With MACE-MPA-0 (machine-learned potential), we obtain for La₃AgSnS₇ (space group P6₃) a formation energy of -1.5 eV per atom.

Calculations on calcite-type InBO₃ with DFT-r2SCAN yield a hole mass (harmonic mean over directions) of 1.566 m_e.

With PBE+U, we obtain for GdCuGa₄ (space group Cmcm) a formation energy of -0.4 eV per atom.

With PET-OMat-S (machine-learned potential), we obtain for ordered Ta₀.₅Nb₀.₅As (space group Imm2) ((001)-plane biaxial strain: -1%) a lowest optical phonon at the zone centre (negative if imaginary) of 131.6 cm⁻¹.

Calculations on ZrMoN₂ (space group P-6m2) with rSCAN yield a density of states within about 0.2 eV of the Fermi level of 0.452 states/eV per atom and a mean Fermi velocity of 2.741 10⁵ m/s.

With DFT-PBEsol, we obtain for a sheet of ZrSeTe a density of states within about 0.2 eV of the Fermi level of 0.269 states/eV per atom.

In the lab, HfAu2 (MoSi2 type, I4/mmm) at ambient pressure shows a = 3.527, c = 8.663 Å. Calculations on HfAu₂ (space group I4/mmm) (at 2 GPa) with DFT-PBEsol yield a lattice constant a of 3.505 Å, a lattice constant c of 8.630 Å, a density of 17.93 g/cm³, a mean distance to the nearest neighbour of 2.860 Å, a shortest distance from Hf to its first shell of neighbours of 2.867 Å and a longest distance from Hf to its first shell of neighbours of 2.870 Å.

With DFT-r2SCAN, we obtain for a sheet of VCrCl6 (-1% uniaxial strain in its plane, at right angles to a shortest lattice vector) an electron affinity of 5.7 eV.

With vdW-DF, we obtain for Sc2AuZnGe2 (space group Pmm2) a formation energy of -0.5 eV per atom.

Calculations on CrTiNbN3 (space group P-3m1) (P-3m1 order with 33% unlike pairs) with PET-OMat-S (machine-learned potential) yield a shear modulus (Hill average) of 121.8 GPa, a Young's modulus (Hill average) of 314.5 GPa, a highest zone-centre vibration of the computed cell of 585.1 cm⁻¹, an energy relative to the P3m1 order of 0.038 meV/atom, a Poisson's ratio (Hill average) of 0.291 and a longitudinal speed of sound in a polycrystal of 7.886 km/s.

With HSEsol, we obtain for Mn₄O₃S₃ (space group R32) ((0001)-plane biaxial strain: +1.5%) (remark: doubtful: the step to a band edge, which was taken from another method's bands, may not hold here) a theoretical smallest direct gap of 1.066 eV.

With DFT-PBEsol, we obtain for Ge2STe (space group Cm) (-1.5% uniaxial strain along [010]) a longest distance from Ge to its first shell of neighbours of 3.103 Å and a mean transverse strain of 0.498 %.

With WC, we obtain for HfVN₂ (space group P4/mmm) (without spin polarization) (remark: doubtful: it includes the strain energy of another functional's geometry) an energy relative to the ferromagnetic start of 18.07 meV per V atom.

With DFT-PBE, we obtain for SrAl2HfO6 (space group R32) a lowest optical phonon at the zone centre (negative if imaginary) of -225.0 cm⁻¹.

Calculations on GeSiN₂O (space group P2₁) ((100)-plane biaxial strain: +1.5%) with DFT-PBEsol (remark: doubtful) yield a hole mass (harmonic mean over directions) of 6.512 m_e.

With DFT-PBE, we obtain for Ho₅Ni₂Bi (space group I4/mcm) a formation energy of -0.5 eV per atom.